{"compound": "Cd2HgAsI3", "space_group": "Pm", "method": "PET-OMAD-S (machine-learned potential)", "Hill-averaged shear modulus GH [GPa]": 6.43, "Young's modulus (Voigt–Reuss–Hill average) [GPa]": 16.85, "Poisson's ratio (Hill)": 0.311, "speed of sound (longitudinal, polycrystalline) [km s⁻¹]": 2.044, "transverse wave speed cT in a polycrystalline solid [km s⁻¹]": 1.071, "ΘD (elastic) [K]": 106.7}
{"compound": "Zn4STe3", "space_group": "Cm", "method": "PET-OMat-S (machine-learned potential)", "Hill-averaged shear modulus GH [GPa]": 23.38, "Young's modulus (Voigt–Reuss–Hill average) [GPa]": 60.12, "Poisson's ratio (Hill)": 0.286, "speed of sound (longitudinal, polycrystalline) [km s⁻¹]": 3.874, "transverse wave speed cT in a polycrystalline solid [km s⁻¹]": 2.121, "ΘD (elastic) [K]": 234.7}
{"compound": "In2Ga2AlP5", "space_group": "R3m", "method": "PET-OMAD-S (machine-learned potential)", "Hill-averaged shear modulus GH [GPa]": 35.66, "Young's modulus (Voigt–Reuss–Hill average) [GPa]": 91.93, "elastic tensor component C11 [GPa]": 125.9, "elastic tensor component C12 [GPa]": 48.59, "elastic tensor component C13 [GPa]": 40.72, "elastic tensor component C33 [GPa]": 141.6}
{"compound": "Ga5P2As3", "space_group": "Imm2", "method": "PET-OMat-S+D3(BJ) (machine-learned potential)", "Hill-averaged shear modulus GH [GPa]": 42.90, "Young's modulus (Voigt–Reuss–Hill average) [GPa]": 107.7, "Poisson's ratio (Hill)": 0.255, "calculated Vickers hardness (empirical relation) [GPa]": 6.478, "speed of sound (longitudinal, polycrystalline) [km s⁻¹]": 5.189, "transverse wave speed cT in a polycrystalline solid [km s⁻¹]": 2.976}
{"compound": "Y2HfIn2", "space_group": "Immm", "method": "SevenNet-l3i5 (machine-learned potential)", "remark": "doubtful: it relaxed to a cell whose proportions differ from the given one's by over 8%", "Hill-averaged shear modulus GH [GPa]": 21.03, "Young's modulus (Voigt–Reuss–Hill average) [GPa]": 57.09, "Poisson's ratio (Hill)": 0.357, "speed of sound (longitudinal, polycrystalline) [km s⁻¹]": 3.621, "transverse wave speed cT in a polycrystalline solid [km s⁻¹]": 1.706, "ΘD (elastic) [K]": 190.7}
{"compound": "Er2Ni2Sn", "space_group": "Immm", "method": "SevenNet-l3i5 (machine-learned potential)", "remark": "not the ground state", "Hill-averaged shear modulus GH [GPa]": 24.30, "Young's modulus (Voigt–Reuss–Hill average) [GPa]": 67.00, "Poisson's ratio (Hill)": 0.378, "speed of sound (longitudinal, polycrystalline) [km s⁻¹]": 3.571, "transverse wave speed cT in a polycrystalline solid [km s⁻¹]": 1.580, "ΘD (elastic) [K]": 197.4}
{"compound": "In2B2AsSb3", "space_group": "P-4m2", "method": "HSE06 hybrid DFT", "Hill-averaged shear modulus GH [GPa]": 41.34, "Young's modulus (Voigt–Reuss–Hill average) [GPa]": 103.9, "elastic tensor component C11 [GPa]": 132.4, "elastic tensor component C12 [GPa]": 27.78, "elastic tensor component C13 [GPa]": 48.63, "elastic tensor component C33 [GPa]": 127.6}
{"compound": "In2Ga2P3Bi", "space_group": "Cmm2", "method": "DFT-LDA", "Hill-averaged shear modulus GH [GPa]": 32.64, "Young's modulus (Voigt–Reuss–Hill average) [GPa]": 84.23, "Poisson's ratio (Hill)": 0.290, "speed of sound (longitudinal, polycrystalline) [km s⁻¹]": 4.426, "transverse wave speed cT in a polycrystalline solid [km s⁻¹]": 2.405, "ΘD (elastic) [K]": 274.4}
{"compound": "CaCoAlSi2", "space_group": "I-4m2", "method": "MACE-MPA-0 (machine-learned potential)", "Hill-averaged shear modulus GH [GPa]": 60.94, "Young's modulus (Voigt–Reuss–Hill average) [GPa]": 154.3, "elastic tensor component C11 [GPa]": 165.6, "elastic tensor component C12 [GPa]": 62.10, "elastic tensor component C13 [GPa]": 83.53, "elastic tensor component C33 [GPa]": 215.4}
{"compound": "SrCa2Zn", "space_group": "P4mm", "method": "PET-OMAD-S (machine-learned potential)", "Hill-averaged shear modulus GH [GPa]": 13.85, "Young's modulus (Voigt–Reuss–Hill average) [GPa]": 34.01, "elastic tensor component C11 [GPa]": 43.83, "elastic tensor component C12 [GPa]": 7.87, "elastic tensor component C13 [GPa]": 13.46, "elastic tensor component C33 [GPa]": 31.12}
{"compound": "CsTaOBrCl3", "space_group": "P1", "method": "PET-OMAD-S (machine-learned potential)", "Hill-averaged shear modulus GH [GPa]": 8.26, "Young's modulus (Voigt–Reuss–Hill average) [GPa]": 20.08, "Poisson's ratio (Hill)": 0.215, "speed of sound (longitudinal, polycrystalline) [km s⁻¹]": 2.303, "transverse wave speed cT in a polycrystalline solid [km s⁻¹]": 1.387, "ΘD (elastic) [K]": 149.5}
{"compound": "Mg3Zn3S4Se2", "space_group": "P3m1", "method": "PET-MAD-S 1.6 (machine-learned potential)", "Hill-averaged shear modulus GH [GPa]": 24.07, "Young's modulus (Voigt–Reuss–Hill average) [GPa]": 63.84, "elastic tensor component C11 [GPa]": 96.20, "elastic tensor component C12 [GPa]": 46.91, "elastic tensor component C13 [GPa]": 39.45, "elastic tensor component C33 [GPa]": 106.2}